First-principles data

LAK on r2SCAN geometries predicts that a Ga atom (bonded to 4 O; 3.82 Å from the defect) at interstitial H (charge -1; as H on metal; nearest metals In at 1.8 Å, Ga at 2.8 Å, In at 3.1 Å, In at 3.1 Å and Zn at 3.2 Å) in low-density amorphous InGaZnO₄ (4.75 g/cm³) (remark: such values missed their lab check; a learned potential made the glass; usually not the lowest form at this charge) has a ⁷¹Ga quadrupolar coupling constant C_Q of -11.2 MHz.
LAK on r2SCAN geometries predicts that a Ga atom (bonded to 4 O; to 5 O without the defect; 2.34 Å from the defect) at interstitial H (charge +1; as a hydroxyl; nearest metals Ga at 2.3 Å, Ga at 2.3 Å, Ga at 2.5 Å, Ga at 2.9 Å and In at 3.2 Å) in indium gallium oxide (amorphous, 1 In per 1 Ga) (remark: such values missed their lab check; a learned potential made the glass) has a ⁷¹Ga quadrupolar coupling constant C_Q of 22.5 MHz.